{"formula": "amorphous mixed oxide of indium, gallium and zinc in the atomic proportions 1:4:1", "case": "Ga atom (bonded to 4 O at 1.82 to 1.87 Å), defect-free, quenched sample 7", "xc": "LAK on r²SCAN geometries", "remark": "such values missed their lab check; a learned potential made the glass", "quadrupole coupling C_Q of ⁷¹Ga [MHz]": -4.3}
{"formula": "amorphous mixed oxide of indium, gallium and zinc in the atomic proportions 2:3:1", "case": "Ga atom (bonded to 4 O; 2.95 Å from the defect) at interstitial H (charge -1; as a hydroxyl; nearest metals Ga at 2.3 Å, In at 2.8 Å, In at 2.8 Å, In at 2.9 Å and Ga at 2.9 Å)", "xc": "HSE06 on r²SCAN geometries", "remark": "such values missed their lab check; a learned potential made the glass; metals trap two of the electrons, and in HSE06 such forms are almost never as stable as charge +1; includes a lasting rearrangement of the glass", "quadrupole coupling C_Q of ⁷¹Ga [MHz]": 14.4}
{"formula": "amorphous Ga-Zn-O with Ga:Zn = 2:1", "case": "Ga atom (bonded to 4 O; 3.62 Å from the defect) at an O vacancy holding one H (charge +1; as H on metal; the missing O was bonded to 2 Ga and 1 Zn; nearest metals Ga at 1.6 Å, Zn at 2.4 Å, Ga at 2.4 Å, Ga at 3.1 Å and Ga at 3.1 Å)", "xc": "HSE06 on r²SCAN geometries", "remark": "such values missed their lab check; a learned potential made the glass", "quadrupole coupling C_Q of ⁷¹Ga [MHz]": -18.6}
{"formula": "amorphous In-Ga-O with In:Ga = 1:2", "case": "Ga atom (bonded to 4 O; 2.51 Å from the defect) at an O vacancy (charge +2; the missing O was bonded to 3 Ga; nearest metals Ga at 2.1 Å, Ga at 2.4 Å, Ga at 2.5 Å, In at 3.2 Å and Ga at 3.3 Å)", "xc": "r²SCAN", "remark": "such values missed their lab check; a learned potential made the glass; the sign means little, as η is near 1", "quadrupole coupling C_Q of ⁷¹Ga [MHz]": 8.1, "field-gradient asymmetry η": 0.91}
{"formula": "amorphous In-Ga-O with In:Ga = 2:1", "case": "Ga atom (neighbours O at 1.81, 1.84 and 1.90 Å; H at 1.66 Å; nearest metal In at 3.06 Å; 1.66 Å from the defect) at an O vacancy holding two H (charge +2; as one H on metal and a hydroxyl; the missing O was bonded to 2 In and 2 Ga; nearest metals Ga at 1.9 Å, In at 2.2 Å, In at 2.3 Å, Ga at 3.3 Å and Ga at 3.5 Å)", "xc": "LAK on r²SCAN geometries", "remark": "such values missed their lab check; a learned potential made the glass", "quadrupole coupling C_Q of ⁷¹Ga [MHz]": -17.5, "field-gradient asymmetry η": 0.42}
{"formula": "Ga2O3 (amorphous)", "case": "Ga atom (bonded to 4 O at 1.85 to 1.88 Å), defect-free, quenched sample 6", "xc": "r²SCAN with semicore states", "remark": "such values missed their lab check; a learned potential made the glass", "quadrupole coupling C_Q of ⁷¹Ga [MHz]": 8.5}
{"formula": "amorphous In-Ga-O with In:Ga = 1:5", "case": "Ga atom (bonded to 4 O at 1.81 to 1.94 Å), defect-free, quenched sample 7", "xc": "LAK on r²SCAN geometries", "remark": "such values missed their lab check; a learned potential made the glass", "quadrupole coupling C_Q of ⁷¹Ga [MHz]": 16.7}
{"formula": "amorphous Ga-Zn-O with Ga:Zn = 1:1", "case": "Ga atom (bonded to 4 O; 3.40 Å from the defect) at an O vacancy (charge 0; the missing O was bonded to 1 Ga and 2 Zn; nearest metals Ga at 1.4 Å, Zn at 1.5 Å, Zn at 1.8 Å, Ga at 3.3 Å and Ga at 3.4 Å)", "xc": "HSE06 on r²SCAN geometries", "remark": "such values missed their lab check; a learned potential made the glass", "quadrupole coupling C_Q of ⁷¹Ga [MHz]": 14.0}
{"formula": "amorphous In-Ga-Zn oxide (In:Ga:Zn = 1:2:1)", "case": "Ga atom (bonded to 4 O; 3.24 Å from the defect) at an O vacancy holding two H (charge 0; as two H on metals; the missing O was bonded to 1 In, 1 Ga and 1 Zn; nearest metals Zn at 1.8 Å, Ga at 2.1 Å, In at 2.6 Å, Ga at 3.1 Å and Ga at 3.2 Å)", "xc": "LAK on r²SCAN geometries", "remark": "such values missed their lab check; a learned potential made the glass", "quadrupole coupling C_Q of ⁷¹Ga [MHz]": -8.6}
{"formula": "amorphous mixed oxide of indium, gallium and zinc in the atomic proportions 3:2:1", "case": "Ga atom (bonded to 4 O; 3.47 Å from the defect) at an O vacancy (charge 0; the missing O was bonded to 3 In; nearest metals In at 1.7 Å, In at 2.0 Å, In at 2.3 Å, Ga at 3.0 Å and Ga at 3.5 Å)", "xc": "r²SCAN", "remark": "such values missed their lab check; a learned potential made the glass", "quadrupole coupling C_Q of ⁷¹Ga [MHz]": 20.9, "field-gradient asymmetry η": 0.41}
{"formula": "amorphous Ga-Zn-O with Ga:Zn = 1:2", "case": "Ga atom (bonded to 4 O; to 5 O without the defect; 1.90 Å from the defect) at an O vacancy (charge 0; the missing O was bonded to 2 Ga and 2 Zn; nearest metals Ga at 1.5 Å, Zn at 1.5 Å, Ga at 1.9 Å, Zn at 2.9 Å and Ga at 3.5 Å)", "xc": "LAK on r²SCAN geometries", "remark": "such values missed their lab check; a learned potential made the glass", "quadrupole coupling C_Q of ⁷¹Ga [MHz]": -13.8}
{"formula": "amorphous In-Ga-O with In:Ga = 1:1", "case": "Ga atom (bonded to 5 O; 3.39 Å from the defect) at an O vacancy holding one H (charge +1; as H on metal; the missing O was bonded to 1 In and 2 Ga; nearest metals Ga at 1.6 Å, In at 2.2 Å, Ga at 2.8 Å, In at 3.4 Å and Ga at 3.6 Å)", "xc": "HSE06 on r²SCAN geometries", "remark": "such values missed their lab check; a learned potential made the glass; includes a lasting rearrangement of the glass", "quadrupole coupling C_Q of ⁷¹Ga [MHz]": 19.4}
{"formula": "amorphous mixed oxide of indium, gallium and zinc in the atomic proportions 1:3:6", "case": "Ga atom (with a share of the trapped electrons; neighbours O at 1.86, 1.90 and 1.98 Å; nearest metal Ga at 2.43 Å; 1.47 Å from the defect) at an O vacancy (charge 0; the missing O was bonded to 2 Ga and 1 Zn; nearest metals Ga at 1.5 Å, Ga at 1.6 Å, Zn at 2.4 Å, Ga at 3.3 Å and Zn at 3.5 Å)", "xc": "LAK on r²SCAN geometries", "remark": "such values missed their lab check; a learned potential made the glass", "quadrupole coupling C_Q of ⁷¹Ga [MHz]": -22.5, "field-gradient asymmetry η": 0.72}
{"formula": "amorphous Ga-Zn-O with Ga:Zn = 5:1", "case": "Ga atom (bonded to 4 O at 1.82 to 1.92 Å), defect-free, quenched sample 5", "xc": "LAK on r²SCAN geometries", "remark": "such values missed their lab check; a learned potential made the glass", "quadrupole coupling C_Q of ⁷¹Ga [MHz]": 19.1}
{"formula": "InGaZnO4 (amorphous)", "case": "Ga atom (bonded to 4 O; 3.55 Å from the defect) at an O vacancy holding one H (charge -1; as H on metal; the missing O was bonded to 2 Ga and 1 Zn; nearest metals Ga at 1.5 Å, Ga at 1.5 Å, Zn at 2.0 Å, Zn at 3.8 Å and In at 3.8 Å)", "xc": "r²SCAN", "remark": "such values missed their lab check; a learned potential made the glass; metals trap two of the electrons, and in HSE06 such forms are almost never as stable as charge +1", "quadrupole coupling C_Q of ⁷¹Ga [MHz]": 11.3, "field-gradient asymmetry η": 0.28}